With r²SCAN, we obtain for La$_{2}$MgH$_{8}$ (lanthanum magnesium hydride) (space group Immm, #71) an electron density of states mass of 0.86 m_e, an effective density of conduction states at 300 K of 2e+19 per cm³, a distance to the next conduction band of 1.18 eV, a hole mass of 0.42 m_e, a hole density of states mass of 0.43 m_e and an effective density of valence states at 300 K of 7e+18 per cm³. With r²SCAN, we obtain for K$_{6}$CdF$_{8}$ (potassium cadmium fluoride) (space group Fm$\bar{3}$m, #225) an electron density of states mass of 0.62 m_e, an effective density of conduction states at 300 K of 1.2e+19 per cm³, a distance to the next conduction band of 2.49 eV, a hole density of states mass of 30 m_e, an effective density of valence states at 300 K of 4.2e+21 per cm³ and a distance to the next valence band of 0.00 eV. With r²SCAN+rVV10, we obtain for Na$_{6}$ZnBr$_{6}$Cl$_{2}$ (space group Fm$\bar{3}$m, #225) an electron density of states mass of 0.45 m_e, an effective density of conduction states at 300 K of 7.5e+18 per cm³, a distance to the next conduction band of 1.64 eV, a hole mass of 3.6 m_e, a hole density of states mass of 11 m_e and an effective density of valence states at 300 K of 9e+20 per cm³. With r²SCAN, we obtain for Y3CuSiSe7 (space group P63) an electron density of states mass of 1.2 m_e, an effective density of conduction states at 300 K of 3.1e+19 per cm³, a distance to the next conduction band of 0.41 eV, a hole mass of 1.1 m_e, a hole density of states mass of 1.9 m_e and an effective density of valence states at 300 K of 6.7e+19 per cm³. With r²SCAN+U, we obtain for NaBi$_{2}$MnO$_{6}$ (sodium bismuth manganese oxide) (space group R3, #146) an electron density of states mass of 7.7 m_e, an effective density of conduction states at 300 K of 5.4e+20 per cm³, a distance to the next conduction band of its spin of 1.23 eV, a distance to the conduction bottom of the other spin of 1.97 eV, a hole mass of 4.5 m_e and a hole density of states mass of 7.8 m_e. Calculations on CsPuNbO$_{6}$ (cesium plutonium niobium oxide) (space group Imma, #74) with r²SCAN yield an electron density of states mass of 5.8 m_e, an effective density of conduction states at 300 K of 3.5e+20 per cm³, a distance to the next conduction band of its spin of 0.00 eV, a hole mass of 5.1 m_e, a hole density of states mass of 5.6 m_e and an effective density of valence states at 300 K of 3.4e+20 per cm³. Calculations on Co$_{5}$RhO$_{8}$ (cobalt rhodium oxide) (space group R$\bar{3}$m, #166) with r²SCAN+U yield an electron density of states mass of 2.1 m_e, an effective density of conduction states at 300 K of 7.4e+19 per cm³, a distance to the next conduction band of its spin of 0.10 eV, a hole mass of 5.5 m_e, a hole density of states mass of 15 m_e and an effective density of valence states at 300 K of 1.5e+21 per cm³. With r²SCAN, we obtain for Rb$_{3}$Bi(PO$_{4}$)$_{2}$ (space group P$\bar{3}$m1, #164) an electron density of states mass of 0.66 m_e, an effective density of conduction states at 300 K of 1.4e+19 per cm³, a distance to the next conduction band of 0.66 eV, a hole mass of 2.0 m_e, a hole density of states mass of 2.9 m_e and an effective density of valence states at 300 K of 1.2e+20 per cm³. Calculations on LaCoSeO$_{6}$ (space group P312, #149) with r²SCAN+U yield an electron density of states mass of 2.6 m_e, an effective density of conduction states at 300 K of 1e+20 per cm³, a distance to the next conduction band of 0.37 eV, a hole mass of 4.0 m_e, a hole density of states mass of 5.5 m_e and an effective density of valence states at 300 K of 3.3e+20 per cm³. Calculations on LiGaSiF$_{6}$ (space group P312, #149) with r²SCAN yield an electron density of states mass of 2.4 m_e, an effective density of conduction states at 300 K of 9.4e+19 per cm³, a distance to the next conduction band of 0.97 eV, a hole mass of 1.6 m_e, a hole density of states mass of 2.5 m_e and an effective density of valence states at 300 K of 1e+20 per cm³. With r²SCAN+rVV10, we obtain for C$_{7}$H$_{11}$N$_{3}$O$_{3}$ (space group P$\bar{1}$, #2) an electron density of states mass of 12 m_e, an effective density of conduction states at 300 K of 9.8e+20 per cm³, a distance to the next conduction band of 0.02 eV, a hole mass of 15 m_e, a hole density of states mass of 13 m_e and an effective density of valence states at 300 K of 1.2e+21 per cm³. With r²SCAN, we obtain for Sr4Ti3O10 (space group I4/mmm) an electron density of states mass of 1.6 m_e, an effective density of conduction states at 300 K of 5e+19 per cm³, a distance to the next conduction band of 0.01 eV, a hole mass of 2.5 m_e, a hole density of states mass of 4.1 m_e and an effective density of valence states at 300 K of 2.1e+20 per cm³.